At the DFT (r2SCAN) level, BaZnOS [Cmcm] shows an electronic permittivity by r2SCAN of 4.75. According to DFT (r2SCAN), SnSb4Se8 [F-43m] has an electronic permittivity by r2SCAN of 11.59. At the DFT (r2SCAN) level, YAlGeO₅ [Pbam, orthorhombic] shows an electronic permittivity by r2SCAN of 3.65. At the DFT (r2SCAN) level, the copper cadmium aluminum sulfide CuCd₂AlS₄ [I4̄2m, tetragonal] shows an electronic permittivity by r2SCAN of 5.75. At the DFT (r2SCAN) level, GeC6As2H18Cl4 [P21/c] shows an electronic permittivity by r2SCAN of 3.01. At the DFT (r2SCAN) level, the potassium gallium telluride KGaTe₂ [I4̄2d, tetragonal] shows an electronic permittivity by r2SCAN of 6.13. According to DFT (r2SCAN), CsSrI3 [Cmcm] has an electronic permittivity by r2SCAN of 3.13. At the DFT (r2SCAN) level, CuInSnSe4 [I-4] shows an electronic permittivity by r2SCAN of 9.00. According to DFT (r2SCAN), SrSc2O4 [Pnma] has an electronic permittivity by r2SCAN of 4.19. According to DFT (r2SCAN), YAsP₄ [P2₁/m, monoclinic] has an electronic permittivity by r2SCAN of 12.08. At the DFT (r2SCAN) level, LaSbS₃ [P2₁/c, monoclinic] shows an electronic permittivity by r2SCAN of 7.05. At the DFT (r2SCAN) level, Cu2GaAlSe4 [I-4] shows an electronic permittivity by r2SCAN of 8.09. Measurements on CuAl0.5Ga0.5Se2 (alloy, I-42d) find an electronic permittivity of 6.48 (single crystal, in the basal plane, from reflectivity at 3000-4000 cm-1, infrared reflectivity). At the DFT (r2SCAN) level, Li₂Ga₂GeS₆ [Fdd2, orthorhombic] shows an electronic permittivity by r2SCAN of 4.65. According to DFT (r2SCAN), the magnesium scandium telluride MgSc₂Te₄ [Fd3̄m, cubic] has an electronic permittivity by r2SCAN of 8.35. At the DFT (r2SCAN) level, the rubidium neodymium selenide RbNdSe₂ [R3̄m, rhombohedral] shows an electronic permittivity by r2SCAN of 5.04. According to DFT (r2SCAN), Sc2GeS4 [Pnma] has an electronic permittivity by r2SCAN of 8.15.